According to r²SCAN+D3(BJ), trigonal ordered SnS1.5Te0.5 (P-3m1, #164) (+0.5% isotropic strain within the (0001) plane) has a calculated band gap of 0.74 eV.
According to r²SCAN, trigonal Ga2AlP2As (P-3m1, #164) (at 4.5 GPa) has a calculated band gap of 0.00 eV.
At the HSE06 level, rhombohedral InAl2BP4 (R3m, #160) (same cell size and shape as InAl2BAs4) shows a calculated band gap of 0.76 eV.
At the TPSS level, orthorhombic ordered Si0.5Ge0.125Sn0.375 (Cmm2, #35) (+1.5% isotropic strain within the (001) plane) shows a calculated band gap of 0.00 eV.
At the r²SCAN0 level, Mg3ZnO4 (Pmmm) shows a calculated band gap of 6.08 eV.
According to WC, hexagonal RhAl3 (P6_3/mmc, #194) has a calculated band gap of 0.00 eV.
At the optB88-vdW level, hexagonal Mo4ZnInC2 (P-6m2, #187) shows a calculated band gap of 0.00 eV.
At the LDA level, tetragonal AgCu2SbSe4 (I-42m, #121) shows a calculated band gap of 0.00 eV.
According to PBEsol, tetragonal Ti2Mo2Cu (I4/mmm, #139) has a calculated band gap of 0.00 eV.
According to HSE06, monoclinic Sn3Si4C3 (Cm, #8) has a calculated band gap of 0.00 eV.
According to HSE06, monoclinic InGaSe3 (Cc, #9) has a calculated band gap of 1.81 eV.
According to HSE06, ScBi3S6 (R-3) has a calculated band gap of 2.43 eV.
At the PBEsol level, orthorhombic KTlSe3 (Cmc2_1, #36) shows a calculated band gap of 0.21 eV.
According to HSE06, glaserite-type K3YV2O8 (same cell size and shape as K3ScV2O8) has a calculated band gap of 5.10 eV.
According to TASK, tetragonal CsNaHgS2 (I-4m2, #119) has a calculated band gap of 1.92 eV.
At the HISS level, SrPdAl3 (I4mm) (+1.12% shear strain between [001] and [110]) shows a calculated band gap of 0.00 eV.